We ran r²SCAN on the (011) surface of Ba2Si3Te2O12 (space group Fdd2) (remark: perhaps lowered by a distortion) and found that its specific surface energy is 0.8 J m-2. When Sb2 Se5 Sn2 (space group #164) is calculated with r²SCAN, the density is 5.80 g/cm^3, the E_hull (compound itself excluded from the hull) is 36 meV atom⁻¹ and the atomization energy per atom is 3.02 eV atom⁻¹.